Relaxed structures from a DFT study of the P vacancy at the perfect screw dislocation in InP (F-43m)

They can include metastable forms and reference structures, such as a clean host or a free molecule. Learned potentials proposed many of the starting structures, and made any amorphous part.

The defect in the dipole's cell (In288P287, charge -3), relaxed in r2SCAN:
575
Lattice="22.1075 -20.4519 2.0873 21.4886 20.4519 -2.0897 0 0 16.707" pbc="T T T"
In 31.319 10.64 -1.004
P 14.389 9.745 -0.847
P 28.901 9.821 -0.791
In 14.393 7.19 -0.729
In 16.797 10.611 -0.665
P 16.788 13.165 -0.653
P 19.261 6.37 -0.552
P 26.513 6.401 -0.599
P 21.653 9.798 -0.576
In 24.064 10.667 -0.611
In 26.459 14.103 -0.635
In 21.672 7.239 -0.523
P 24.049 13.228 -0.543
In 19.192 14.031 -0.531
In 19.299 3.817 -0.386
P 19.17 16.584 -0.376
In 21.566 17.462 -0.334
In 42.323 0.411 0.012
P 21.472 20.008 -0.036
In 6.009 0.496 0.107
In 31.338 0.546 0.331
P 26.77 -3.798 0.386
In 14.701 -3.075 0.409
P 5.913 3.035 0.414
In 29.196 -2.91 0.467
In 37.388 3.753 0.492
P 12.347 -4.045 0.74
P 35.006 2.859 0.728
In 8.323 3.849 0.673
P 31.635 -7.201 0.822
In 12.282 -6.565 0.827
P 8.329 6.414 0.772
In 32.543 7.268 0.983
P 10.749 9.778 0.991
In 10.747 7.218 1.114
P 32.544 9.83 1.068
P 9.834 -7.247 1.194
In 34.032 -6.32 1.171
P 33.993 -3.745 1.224
In 13.174 10.599 1.213
P 30.109 6.518 1.29
In 27.7 10.687 1.327
P 13.238 2.888 1.371
In 30.138 3.978 1.367
P 15.62 6.338 1.395
P 18.018 9.759 1.438
P 27.695 13.257 1.416
In 15.576 14.003 1.436
P 11.155 -0.611 1.523
In 18.032 7.203 1.516
In 25.305 7.26 1.492
P 25.286 9.825 1.465
In 20.427 10.631 1.51
P 4.938 -3.788 1.644
In 36.423 -3.022 1.595
In 7.335 -2.879 1.567
In 15.638 3.781 1.572
P 22.889 6.396 1.573
P 20.41 13.188 1.557
In 22.816 14.058 1.563
P 20.514 2.963 1.735
P 27.755 3.014 1.661
In 22.924 3.836 1.731
P 22.78 16.613 1.738
P 36.313 -0.487 2.047
In 13.469 0.382 2.002
In 27.739 0.445 2.013
P 18.222 -0.464 2.107
P 25.354 -0.418 2.076
In 2.361 0.449 2.082
In 20.623 0.418 2.055
In 38.715 0.388 2.101
P 7.229 -0.357 2.173
P 20.798 -17.49 2.418
In 23.194 -16.606 2.419
P 23.111 -3.837 2.376
In 18.289 -3.014 2.377
In 25.524 -2.956 2.424
P 15.887 -3.889 2.524
P 38.654 2.929 2.536
In 4.709 3.872 2.521
P 23.179 -14.049 2.568
In 18.324 -13.262 2.62
In 25.585 -13.176 2.64
In 20.736 -9.825 2.613
P 20.731 -7.266 2.553
In 23.141 -6.389 2.553
P 15.919 -14.125 2.742
P 18.329 -10.697 2.677
P 25.591 -10.617 2.662
P 28.009 -7.178 2.699
In 15.894 -6.445 2.669
P 30.465 -3.746 2.67
In 11.037 -3.018 2.701
In 28.001 -9.732 2.797
P 9.551 3.118 2.833
In 13.485 -9.849 2.907
P 13.489 -7.291 2.933
In 30.435 -6.311 2.872
In 33.793 3.788 2.892
P 33.779 6.365 3.004
In 9.479 0.584 3.087
P 35.281 -7.305 3.239
In 31.272 0.622 3.191
In 31.326 10.685 3.191
In 8.624 -6.332 3.327
P 11.986 6.338 3.253
P 14.385 9.746 3.346
In 32.863 -2.985 3.417
P 31.353 3.164 3.445
In 11.989 3.771 3.381
In 28.905 7.306 3.415
P 28.903 9.868 3.411
P 8.661 -3.754 3.52
In 14.399 7.191 3.455
In 16.798 10.598 3.516
P 16.789 13.149 3.537
In 26.456 14.088 3.536
P 19.251 6.354 3.626
P 26.501 6.432 3.591
P 21.647 9.787 3.599
In 24.06 10.656 3.566
P 24.047 13.217 3.631
P 37.681 -3.901 3.657
P 16.865 2.921 3.714
In 26.54 3.869 3.731
In 21.664 7.227 3.653
In 19.19 14.03 3.655
In 3.691 -2.956 3.779
In 40.07 -3.02 3.822
P 24.13 2.999 3.843
In 19.281 3.795 3.797
P 19.16 16.582 3.824
In 21.555 17.464 3.856
P 40.009 -0.474 4.126
P 29.035 -0.345 4.113
In 16.92 0.384 4.136
P 14.474 -0.483 4.249
P 3.519 -0.421 4.165
P 21.826 -0.443 4.164
In 5.892 0.449 4.249
In 42.387 0.411 4.175
In 24.214 0.451 4.16
P 21.45 20.009 4.183
In 35.271 0.387 4.256
In 21.9 -2.991 4.443
P 24.418 -17.456 4.488
In 19.564 -16.653 4.534
P 19.498 -3.874 4.473
In 19.521 -6.428 4.638
P 26.75 -3.785 4.559
In 14.639 -3.03 4.588
In 29.162 -2.875 4.641
P 5.934 3.011 4.596
P 19.552 -14.091 4.693
P 26.799 -14.026 4.735
In 21.956 -13.216 4.664
P 21.956 -10.655 4.705
In 24.366 -9.78 4.737
P 17.116 -7.3 4.741
P 24.361 -7.222 4.661
P 32.965 -0.622 4.661
In 37.423 3.766 4.684
In 17.118 -9.859 4.78
In 26.775 -6.339 4.753
In 14.707 -13.281 4.866
In 29.207 -13.171 4.915
P 14.713 -10.72 4.949
P 29.208 -10.619 4.902
P 12.196 -3.769 4.893
P 35.031 2.895 4.903
In 8.318 3.955 4.895
P 31.635 -7.254 5.002
In 12.23 -6.365 5
P 8.311 6.484 4.963
In 31.631 -9.804 5.128
In 32.547 7.212 5.14
P 10.75 9.77 5.17
P 32.545 9.787 5.229
In 34.087 -6.555 5.346
In 10.752 7.218 5.289
P 9.829 -7.197 5.384
P 34.145 -4.045 5.381
In 13.174 10.578 5.428
P 30.121 6.445 5.473
In 27.681 10.697 5.523
P 13.218 2.827 5.585
In 30.139 3.875 5.589
P 15.61 6.315 5.58
P 18.016 9.749 5.621
P 27.673 13.256 5.606
In 15.571 13.976 5.628
In 7.357 -2.924 5.719
In 18.024 7.19 5.696
In 25.291 7.261 5.688
P 25.273 9.824 5.65
In 20.427 10.625 5.687
P 20.417 13.183 5.734
In 22.824 14.06 5.738
P 4.946 -3.806 5.814
In 36.49 -3.077 5.773
P 27.732 3.031 5.838
In 15.622 3.751 5.764
P 22.879 6.396 5.756
P 20.514 2.961 5.914
In 22.923 3.838 5.919
P 22.798 16.617 5.91
In 9.456 0.548 6.041
P 36.555 -0.551 6.207
P 18.22 -0.477 6.212
In 20.616 0.412 6.215
In 27.858 0.486 6.196
P 7.114 -0.417 6.302
P 25.439 -0.397 6.262
In 2.35 0.444 6.306
In 38.879 0.377 6.287
In 13.363 0.346 6.434
In 18.277 -3.023 6.539
P 20.799 -17.494 6.594
In 23.193 -16.614 6.593
P 23.106 -3.833 6.558
In 25.511 -2.941 6.603
P 23.178 -14.057 6.744
P 20.729 -7.264 6.737
In 23.138 -6.387 6.733
P 15.877 -3.907 6.658
P 38.674 2.911 6.717
In 4.698 3.864 6.675
In 18.328 -13.257 6.803
In 25.583 -13.183 6.819
P 25.578 -10.628 6.838
In 20.735 -9.823 6.795
In 15.891 -6.464 6.829
P 30.402 -3.808 6.806
P 15.924 -14.118 6.931
P 18.328 -10.693 6.862
P 27.984 -7.215 6.867
P 32.97 -0.637 6.918
In 13.477 -9.865 7.043
In 27.993 -9.768 6.97
P 13.476 -7.303 7.028
In 30.403 -6.357 7.035
P 9.54 2.983 6.965
In 11.04 -3.125 7.135
In 33.753 3.746 7.109
P 33.768 6.334 7.178
In 32.855 -3.153 7.365
P 11.969 6.338 7.432
In 31.319 10.642 7.358
P 35.275 -7.336 7.492
In 8.599 -6.346 7.525
In 11.941 3.775 7.537
P 14.389 9.726 7.543
P 11.154 -0.608 7.612
P 31.349 2.978 7.619
In 14.392 7.174 7.64
In 28.909 7.277 7.582
P 28.896 9.839 7.583
P 8.609 -3.786 7.737
In 16.799 10.592 7.702
In 24.06 10.669 7.749
P 16.793 13.142 7.727
In 26.456 14.105 7.726
P 19.257 6.37 7.807
P 26.502 6.416 7.772
In 21.668 7.24 7.837
P 21.649 9.798 7.781
P 24.047 13.229 7.815
In 19.193 14.022 7.83
P 37.663 -3.938 7.873
In 3.709 -2.945 7.95
P 16.895 2.932 7.898
In 26.55 3.851 7.946
In 40.037 -3.025 8.022
P 24.134 2.99 8.027
In 19.297 3.818 7.975
P 19.171 16.571 7.996
In 21.563 17.454 8.028
In 35.144 0.246 8.239
P 3.612 -0.405 8.348
P 21.823 -0.433 8.344
P 28.993 -0.423 8.327
In 17.115 0.404 8.309
In 24.245 0.44 8.34
P 21.475 19.999 8.342
P 14.779 -0.532 8.401
P 39.948 -0.491 8.407
In 42.324 0.396 8.398
In 6.01 0.493 8.465
P 19.485 -3.865 8.65
In 21.894 -2.983 8.625
In 31.369 0.53 8.558
P 24.404 -17.459 8.672
In 19.57 -16.652 8.718
P 26.717 -3.816 8.719
In 21.954 -13.222 8.84
P 24.347 -7.238 8.837
In 19.51 -6.423 8.818
In 14.702 -3.074 8.766
In 29.138 -2.956 8.827
P 5.912 3.032 8.772
P 19.552 -14.093 8.872
P 26.795 -14.033 8.914
P 21.95 -10.664 8.882
In 24.358 -9.792 8.916
P 17.1 -7.293 8.922
In 26.759 -6.364 8.925
In 37.373 3.718 8.853
In 14.689 -13.274 9.05
In 17.101 -9.858 8.962
In 8.322 3.848 9.029
In 29.198 -13.161 9.124
P 14.686 -10.699 9.125
P 29.202 -10.615 9.091
P 12.348 -4.044 9.096
P 34.999 2.785 9.066
P 8.328 6.412 9.129
P 31.616 -7.259 9.168
In 12.283 -6.565 9.184
In 31.632 -9.805 9.303
In 32.556 7.213 9.315
P 10.745 9.779 9.352
P 32.547 9.787 9.406
In 34.018 -6.403 9.517
In 10.745 7.221 9.472
P 9.834 -7.245 9.551
P 33.976 -3.867 9.559
P 30.134 6.436 9.639
In 13.161 10.623 9.587
P 13.236 2.89 9.728
In 27.696 10.692 9.699
In 30.199 3.876 9.757
P 15.618 6.339 9.765
P 18.018 9.758 9.808
P 25.282 9.83 9.826
P 27.694 13.26 9.778
In 15.56 14.024 9.794
In 36.388 -3.023 9.914
In 7.335 -2.876 9.925
P 11.153 -0.61 9.877
In 15.635 3.782 9.932
P 22.885 6.397 9.932
In 18.031 7.203 9.878
In 25.299 7.266 9.864
In 20.426 10.63 9.87
P 20.411 13.185 9.919
In 22.815 14.058 9.921
P 4.939 -3.787 10.003
P 27.783 2.987 10.015
P 20.513 2.961 10.094
In 22.924 3.837 10.098
P 22.783 16.611 10.097
In 2.36 0.447 10.445
In 13.465 0.384 10.357
In 20.624 0.415 10.421
P 36.1 -0.567 10.461
P 18.222 -0.467 10.465
P 7.234 -0.354 10.53
P 25.47 -0.406 10.457
In 38.511 0.308 10.472
In 27.912 0.424 10.461
P 23.118 -3.835 10.733
In 18.291 -3.018 10.735
P 20.779 -17.504 10.787
In 23.176 -16.621 10.78
In 25.533 -2.952 10.789
P 23.163 -14.065 10.926
P 20.729 -7.271 10.909
In 23.139 -6.39 10.911
P 15.888 -3.894 10.879
P 30.349 -3.868 10.95
P 38.592 2.878 10.913
In 4.707 3.874 10.878
In 18.312 -13.277 10.98
In 25.568 -13.199 10.996
P 18.322 -10.709 11.033
P 25.563 -10.646 11.016
In 20.729 -9.831 10.971
P 27.955 -7.235 11.043
In 15.893 -6.452 11.023
P 15.909 -14.153 11.097
In 11.037 -3.017 11.056
In 27.97 -9.774 11.15
In 30.375 -6.381 11.203
P 9.554 3.124 11.189
In 13.481 -9.865 11.259
P 13.488 -7.304 11.285
In 33.748 3.732 11.285
P 33.771 6.326 11.347
In 32.008 0.121 11.396
In 9.483 0.589 11.443
In 32.666 -2.722 11.5
In 31.33 10.662 11.531
P 35.261 -7.28 11.622
P 11.985 6.35 11.613
In 8.624 -6.332 11.683
P 31.393 2.82 11.73
In 11.99 3.781 11.738
P 14.378 9.773 11.714
In 14.394 7.213 11.817
In 28.934 7.258 11.761
P 28.912 9.83 11.759
P 8.662 -3.755 11.875
P 26.515 6.416 11.941
In 16.794 10.619 11.877
In 24.058 10.659 11.925
P 16.778 13.171 11.898
In 26.455 14.093 11.894
P 37.644 -3.888 12.007
P 19.25 6.353 11.983
In 21.661 7.23 12.01
P 21.648 9.789 11.956
P 24.048 13.219 11.988
In 19.183 14.038 12.009
In 3.691 -2.954 12.136
P 16.863 2.918 12.069
In 26.568 3.849 12.082
In 40.031 -3.022 12.176
P 24.148 2.991 12.195
In 19.278 3.796 12.151
P 19.151 16.59 12.171
In 21.547 17.468 12.207
P 39.941 -0.475 12.461
P 3.527 -0.419 12.522
P 21.853 -0.443 12.515
P 29.368 -0.346 12.47
In 16.912 0.381 12.488
In 24.253 0.439 12.508
In 42.328 0.404 12.522
P 21.441 20.014 12.514
P 14.468 -0.486 12.602
In 5.898 0.455 12.605
P 24.415 -17.458 12.845
P 19.508 -3.874 12.83
In 21.913 -2.991 12.804
In 19.503 -16.688 12.897
P 26.769 -3.788 12.913
In 14.637 -3.033 12.941
In 34.481 0.448 12.888
P 5.941 3.018 12.949
In 21.936 -13.23 13.02
P 24.36 -7.226 13.018
In 19.522 -6.43 12.995
In 29.192 -2.867 12.956
P 19.533 -14.116 13.051
P 26.801 -14.024 13.089
P 21.947 -10.666 13.061
In 17.111 -9.866 13.135
In 24.357 -9.785 13.092
P 17.117 -7.305 13.095
In 26.777 -6.339 13.103
In 37.368 3.766 13.062
In 14.694 -13.302 13.223
P 12.194 -3.776 13.245
In 8.324 3.969 13.25
In 29.21 -13.161 13.271
P 14.708 -10.735 13.301
P 29.215 -10.609 13.254
P 31.633 -7.217 13.342
P 8.319 6.5 13.318
In 12.229 -6.373 13.351
P 34.966 3.009 13.377
In 31.636 -9.766 13.481
In 32.546 7.197 13.481
P 10.752 9.809 13.525
P 34.03 -3.806 13.601
In 10.757 7.25 13.644
P 32.542 9.776 13.575
P 9.83 -7.216 13.73
In 34.045 -6.339 13.657
P 30.148 6.34 13.798
In 13.16 10.673 13.768
P 13.219 2.828 13.938
In 30.22 3.728 13.856
P 15.612 6.317 13.929
In 27.689 10.687 13.861
In 18.024 7.197 14.049
In 25.299 7.253 14.03
P 18.018 9.755 13.972
P 25.279 9.818 14
In 20.427 10.63 14.041
P 27.677 13.248 13.954
In 15.552 14.048 13.97
In 36.404 -2.966 14.075
In 7.359 -2.922 14.073
In 15.622 3.753 14.116
P 22.884 6.395 14.104
P 20.417 13.188 14.085
In 22.823 14.064 14.091
P 4.948 -3.803 14.17
P 27.771 2.99 14.171
P 20.516 2.96 14.262
In 22.927 3.837 14.258
P 22.797 16.621 14.258
In 9.46 0.552 14.396
P 36.37 -0.438 14.484
In 20.61 0.411 14.549
In 27.966 0.433 14.454
P 18.216 -0.479 14.557
P 25.504 -0.399 14.598
In 38.74 0.386 14.582
P 7.119 -0.414 14.656
In 2.345 0.45 14.651
In 13.362 0.347 14.787
P 20.782 -17.498 14.946
In 23.178 -16.616 14.943
P 23.132 -3.827 14.919
In 18.277 -3.025 14.89
P 15.877 -3.909 15.009
In 25.547 -2.939 14.959
In 4.703 3.875 15.025
P 23.177 -14.056 15.096
In 20.737 -9.818 15.15
P 20.737 -7.259 15.093
In 23.148 -6.382 15.09
P 38.663 2.923 15.073
In 18.32 -13.251 15.156
In 25.583 -13.175 15.17
P 18.331 -10.687 15.217
P 25.588 -10.618 15.19
P 28.008 -7.19 15.22
In 15.889 -6.465 15.18
P 30.45 -3.752 15.157
P 15.92 -14.109 15.292
In 28.003 -9.745 15.318
P 9.544 2.989 15.317
In 13.474 -9.871 15.393
P 13.475 -7.307 15.38
In 30.428 -6.299 15.38
P 33.012 -0.389 15.449
In 11.04 -3.127 15.486
In 33.719 3.849 15.504
P 33.752 6.416 15.569
In 32.875 -2.896 15.676
P 35.242 -7.22 15.81
P 11.972 6.346 15.779
In 8.603 -6.353 15.871
In 11.944 3.782 15.887
In 28.925 7.254 15.88
P 11.155 -0.61 15.966
P 31.337 3.002 16.035
P 8.61 -3.792 16.087
P 37.627 -3.853 16.186
P 16.897 2.931 16.246
In 3.708 -2.94 16.301
In 26.562 3.833 16.257
In 40.026 -3.007 16.36
P 24.137 2.992 16.364
In 24.223 0.441 16.63
P 39.935 -0.463 16.68
P 3.61 -0.4 16.692
P 21.809 -0.434 16.675
P 28.974 -0.4 16.686
In 35.11 0.323 16.652
In 17.116 0.403 16.657
P 14.78 -0.533 16.751
P 24.409 -17.451 17.017
P 19.487 -3.862 17.001
In 21.895 -2.983 16.97
In 19.56 -16.648 17.067
P 19.557 -14.087 17.221
In 21.959 -13.215 17.192
P 21.962 -10.656 17.234
P 24.369 -7.226 17.194
In 19.512 -6.419 17.17
P 26.804 -14.019 17.264
In 17.104 -9.847 17.313
In 24.371 -9.781 17.268
P 17.102 -7.284 17.275
In 26.784 -6.346 17.279
In 14.687 -13.253 17.404
P 29.216 -10.587 17.443
In 29.206 -13.138 17.477
P 14.689 -10.68 17.481
In 31.643 -9.761 17.662
